Simulation summary

With r²SCAN+U, we obtain for a (001)-oriented Co2(TeO3)F2 surface (Pnma) (terminated by Te over 2 O (out of O2F2), 2 F (out of O2F2), O and 2 Co) a surface formation energy of 0.56 J/m².
With HSE06 hybrid DFT, we obtain for a pair made of a vacancy on the cadmium sublattice and a vacancy on the tellurium sublattice in cadmium telluride (CdTe) a defect magnetic moment μ in the q = +2 state of 0 μ_B and a defect magnetic moment μ in the q = 0 state of 0 μ_B.
With r2SCAN meta-GGA, we obtain for the (101) surface of Ca6MgAl (I4/mmm) (ending in Ca over Mg) a workfunction of 2.98 eV.
Calculations on a nitrogen-for-selenium substitution in Mo2SeS3 (P3m1) with r²SCAN+rVV10 with HSE06 band edges yield a (0/−) thermodynamic transition level above the valence band edge of 0.29 eV and a (0/−) thermodynamic transition level below the conduction band edge of 0.88 eV.